DFT results

AlMnBi₂O₆ [R3] was studied in PET-OMat-S (machine-learned potential) (remark: doubtful: the cell and its end members may not have kept one structure), where its energy of mixing from BiAlO3 and BiMnO3 in the R3c structure equals 35.41 meV/atom.